Simulation summary

HSE predicts that intermetallic CoNi3 [I4/mmm, tetragonal] (using the PtNi3 cell parameters) (remark: doubtful: the cell isn't fully relaxed) has a DOS within ~0.2 eV of EF of 0.339 states/eV per atom, a spin polarization near the Fermi level of -38.98 % and a largest atomic spin magnetic moment of 2.349 μB. Experimentally, unstrained CoNi3 (Fm-3m) has an ordered moment of 1.9 μB (for Co, neutron diffraction). PBEsol+D3 gives CaMg2Ag4 [I4/mmm] (remark: doubtful) a DOS within ~0.2 eV of EF of 0.342 states/eV per atom.